DFT results

Crystal, Space group, System, Theory, Result
BaScLiSSe₂, #63, -1% biaxial strain in the (100) plane, PET-MAD-S 1.6 (machine-learned potential), energy relative to the unstrained structure 1.668 meV/atom; mean biaxial stress (tension positive) -1.118 GPa
ordered Sr₀.₇₅Ca₀.₂₅O, #221, "+1% uniaxial strain along [001], other dimensions held", PET-OMat-S (machine-learned potential), energy relative to the unstrained structure 0.826 meV/atom; uniaxial stress (tension positive) 1.561 GPa
LiScPtSi, F-43m, +1% biaxial strain in the (001) plane, PBEsol, energy relative to the unstrained structure 1.454 meV/atom; mean biaxial stress (tension positive) 1.760 GPa
ordered In₀.₄Ga₀.₆As₀.₈Sb₀.₂, #160, +2% biaxial strain in the (0001) plane, PBEsol, energy relative to the unstrained structure 7.381 meV/atom; mean biaxial stress (tension positive) 2.200 GPa
Nb₂GaC MAX phase, -, +1.2% biaxial strain in the (11-20) plane, PET-MAD-S 1.6 (machine-learned potential), energy relative to the unstrained structure 3.923 meV/atom; mean biaxial stress (tension positive) 3.721 GPa
Te₂Se, #186, "+3% uniaxial strain along [1-100], other dimensions held", LDA, energy relative to the unstrained structure 5.429 meV/atom; uniaxial stress (tension positive) 1.972 GPa
kesterite-type Cu₂ZnSnS₄, -, "+3.6% biaxial strain in the (001) plane, other dimensions held", LDA, energy relative to the unstrained structure 25.35 meV/atom; mean biaxial stress (tension positive) 5.697 GPa
ordered Ga₀.₅Al₀.₅BN₂, #8, -1.6% biaxial strain in the (100) plane, r²SCAN, energy relative to the unstrained structure 8.751 meV/atom; mean biaxial stress (tension positive) -10.40 GPa